DFT results

Crystal & System & Method & Remark & Initial-state oxygen 1s core-electron binding energy minus its mean value in the film without defects [eV] & Change in the atom's initial-state O 1s binding energy on introducing the defect [eV] \\
\hline
a-InGaZnO$_4$ obtained at a quenching rate of 270 K ps⁻¹ & O atom (bonded to 1 In, 1 Ga and 1 Zn; 2.77 Å from the defect) at interstitial H (charge -1; as H on metal; nearest metals Zn at 1.6 Å, In at 1.8 Å, Ga at 2.5 Å, Zn at 3.0 Å and In at 3.2 Å) & r2SCAN & not checked against measurements; a learned potential made the glass; usually not the lowest form at this charge; without the cell's charged background, about 0.2 eV higher per unit of positive charge; with the core hole its sign may differ & -0.63 & -0.36 \\